Simulation summary

When RuCo<sub>2</sub>Ni<sub>2</sub>Si<sub>10</sub> (R3m, #160) is calculated with MACE-MPA-0 (machine-learned potential), the elastic stiffness c44 is 47.86 GPa, the Hill-averaged Poisson ratio is 0.381, the polycrystalline longitudinal elastic wave velocity v<sub>l</sub> is 6.763 km/s, the polycrystalline shear wave velocity is 2.965 km/s and the Debye temperature from elastic wave velocities is 417.8 K.